HfCu2Ca2S5 (C2/m, no. 12), start: r²SCAN
functional: G0W0 from r²SCAN
lowest direct E_g^QP (G0W0 from r2SCAN): 0.98 eV
r2SCAN-based G0W0 direct–fundamental gap difference: 0.15 eV

LaYO4 (Cm, no. 8), start: r²SCAN
functional: G0W0 from r²SCAN
lowest direct E_g^QP (G0W0 from r2SCAN): 6.26 eV
r2SCAN-based G0W0 direct–fundamental gap difference: 0.19 eV